Calculated properties

surface reaction CH₂C(O)CHCCH_ads → CH₂C(O)CHCC_ads + H_ads on RuAl(110), Al/Ru termination by harmonic transition-state theory on RPBE//rev-vdW-DF2 → log10 of the forward rate constant in s⁻¹ (200 °C) 7.9, log10 of the forward rate constant in s⁻¹ (300 °C) 8.8, log10 of the forward rate constant in s⁻¹ (400 °C) 9.4, log10 of the backward rate constant in s⁻¹ (300 °C, per site at unit coverages) 7.4